Calculations on vacancy-mediated migration of Ca in Ta2N in P-31m, No. 162 (on Ta's site, paired with a vacancy of Ta) with r²SCAN yield a Bader charge of Ca (in the lowest state) of 1.19 e, a magnetic moment of Ca (in the lowest state) of 0 μB, a relaxation volume (in the lowest state) of 0.4 Å³ and a shortest Ca-N distance (in the lowest state) of 2.26 Å.

With r²SCAN, we obtain for an extra Ca atom in amorphous Al3O3N (charge +2, mean over cells' lowest sites) (remark: a learned potential made the glass) a Bader charge of Ca of 1.56 e and a net spin moment of 0.0 μB.

Calculations on Ca adatom on free-standing 1H-WSe2 monolayer with a WSe_6 vacancy, one W removed with all six nearest Se (where it lands) with r2SCAN+rVV10 yield a Bader charge of Ca of 1.49 e, a Hirshfeld moment of Ca of 0.00 μB, a net spin moment of 0.0 μB, a shortest Ca-Se distance of 3.23 Å and a shortest Ca-W distance of 3.52 Å.